Computed values

DFT (r2SCAN) gives the (001) surface of Ti₈C₂N (C2/m, No. 12) (13.4-Å-thick slab) a surface energy σ of 1.95 J/m2.

hybrid DFT (HSE06) gives the (001) surface of SrZnF4 (I41/a) (8.7 Å film) a ⟨dNN⟩ of 2.011 Å, a z_max − z_min of the slab's atomic positions of 7.732 Å and a min. internuclear distance of 1.902 Å.

DFT (r2SCAN) gives a substitutional Mg impurity at the Pt site (Mg(Pt)) in CoPt₃ (Pm3̄m, No. 221) (sublattice concentration 1/24) (remark: doubtful) a total spin magnetic moment of the cell of 22.66 μ_B.

BEEF-vdW predicts that Mn₈CN (Fm3̄m, No. 225) (remark: doubtful) has a formation energy per atom of 0.07 eV atom⁻¹.

hybrid DFT (HSE06) gives the (112̄0) surface of SrCuAs (P6̄m2, No. 187) (8.3-Å-thick slab) a theoretical band gap of 0.92 eV.

hybrid DFT (HSE06) predicts that the (101̄0) surface of Nb₂W₄Mo₃ (P3̄m1, No. 164) (7.8-Å-thick slab) (remark: doubtful: it includes the strain energy of another functional's geometry) has a surface energy σ of 3.53 J/m2.

DFT (r2SCAN) predicts that the (100) surface of SrNi₂Ga₂ (I4/mmm, No. 139) (12.4-Å-thick slab) has a work function φ of 3.73 eV.

hybrid DFT (HSE06) gives a film, in (100) orientation, of Ca₄Sb₂N (thickness t ≈ 10 Å (ordered-cell indices)) a theoretical band gap of 0.00 eV.

hybrid DFT (HSE06) predicts that Cs₁₂Pt₆CP₁₁ (P1, No. 1) has a theoretical largest energy gap near the Fermi level of 0.864 eV, a theoretical E_gap (HOMO-LUMO) of 0.864 eV and a maximum atom-resolved spin moment of 0.229 μ_B.

DFT (r2SCAN) predicts that half-Heusler TbPtSb has a mean atomic volume of 23.9 Å^3/atom.

DFT (r2SCAN) predicts that the (112̄0) surface of NiPtO₃ (R3̄, No. 148) (10.3-Å-thick slab) (remark: not the ground state) has an ionisation energy of 6.42 eV.

HSEsol gives Ti2TaZn6 (P6/mmm) a mean density of states in a window of roughly ±0.2 eV centred on EF of 0.450 states/eV per atom.

hybrid DFT (HSE06) gives a neutral In-site vacancy (V(In)) (next to 2 As and 2 P) in In₅N₂PAs₂ (Imm2, No. 44) (30 atoms/cell) a mean density of states in a window of roughly ±0.4 eV centred on EF of 0.230 states/eV per atom.

DFT (r2SCAN) predicts that Ti substituting for In in MgInAlTe4 (I-4) (1 in 5) has a lattice constant a of 6.225 Å, a unit-cell edge length c of 12.37 Å, an average of the 4 shortest interatomic distances from the doping site of 2.703 Å and an atomic volume change ΔΩ/Ω0 of -0.168 %.

DFT (r2SCAN) gives MgHg₂S₃ (Imm2, No. 44) a mean atomic volume of 24.8 Å^3/atom.

DFT (r2SCAN) predicts that Sr₂TiTaO₆ (Fm3̄m, No. 225) has a lattice constant a of 7.950 Å.